Simulation summary

wurtzite-derived Zn2SbN3 [Cmc21] by r²SCAN (remark: without LO-TO splitting) -> highest optical phonon frequency at Γ 708 cm-1
YSc$_{5}$AlN$_{7}$ [R3m] by MACE-MPA-0 (machine-learned potential) -> cell volume per atom 11.5 Å^3/atom
Hf2ZnN [R-3m] by PBEsol -> bulk modulus B$_{0}$ 153 GPa
Ti$_{2}$N$_{2}$O [Cmc2$_{1}$] by PBEsol -> orientationally averaged electronic relative permittivity ε$_{r}$,∞ 6.008, direction-averaged n(0) 2.451
Ba$_{2}$PI [P$\bar{3}$m1] by PBEsol -> cell volume per atom 38.7 Å^3/atom
Tl$_{2}$At$_{3}$ [I4$_{1}$/amd] by PET-MAD-S 1.6 (machine-learned potential) -> bulk modulus B$_{0}$ 21 GPa
HfZrC [P3m1] by r²SCAN (remark: without LO-TO splitting) -> highest optical phonon frequency at Γ 554 cm-1
Zn$_{2}$SeCl$_{2}$ [C2/m] by r²SCAN+D3(BJ) -> calculated band-gap energy 1.05 eV